First-principles data

GGA-PBEsol predicts that tetragonal F2Fe2OSe2Sr2(100) surface in I4/mmm (thickness t = 4.0 Å) has an average nearest-neighbor distance ⟨dNN⟩ of 2.290 angstrom, a distance between the top and bottom atomic planes of the slab of 4.534 angstrom and a smallest interatomic separation of 2.011 angstrom.